Computed values

CaZrO3 [P4mm] by SevenNet-0 (machine-learned potential) (remark: doubtful: the cell is unstable against strain in DFT) => elastic tensor component C11 200.9 GPa, elastic tensor component C12 48.05 GPa, elastic tensor component C13 75.92 GPa, elastic tensor component C33 62.07 GPa, elastic tensor component C44 -22.85 GPa
GeCO4 [F-43m] by DFT (PBEsol) => elastic tensor component C11 180.3 GPa, elastic tensor component C12 143.9 GPa
Ni2CuSn [F-43m] by PET-OMat-S (machine-learned potential) => elastic tensor component C11 138.3 GPa, elastic tensor component C12 151.5 GPa, elastic tensor component C44 83.30 GPa
In2LiGe [F-43m] by DFT (PBE) => elastic tensor component C11 26.34 GPa, elastic tensor component C12 42.36 GPa, elastic tensor component C44 3.42 GPa
Ni4Au5Sn3 [P3m1] by SevenNet-0 (machine-learned potential) (remark: doubtful: it relaxed to a cell whose proportions differ from the given one's by over 8%) => elastic tensor component C11 137.8 GPa, elastic tensor component C12 136.3 GPa, elastic tensor component C13 89.12 GPa, elastic tensor component C33 72.97 GPa, elastic tensor component C44 8.72 GPa
InGaNAs [R3m] by SevenNet-0 (machine-learned potential) => elastic tensor component C11 53.44 GPa, elastic tensor component C12 53.47 GPa, elastic tensor component C13 51.46 GPa, elastic tensor component C33 92.92 GPa, elastic tensor component C44 13.84 GPa
TlAlSiO4 [P63] by SevenNet-l3i5 (machine-learned potential) => elastic tensor component C11 100.5 GPa, elastic tensor component C12 34.03 GPa, elastic tensor component C13 40.75 GPa, elastic tensor component C33 180.4 GPa, elastic tensor component C44 -7.99 GPa
CoAgCu4 [R-3m] by MACE-MPA-0 (machine-learned potential) (remark: doubtful: it relaxed to a cell whose proportions differ from the given one's by over 8%) => elastic tensor component C11 51.34 GPa, elastic tensor component C12 88.15 GPa, elastic tensor component C13 80.17 GPa, elastic tensor component C33 112.8 GPa, elastic tensor component C44 50.98 GPa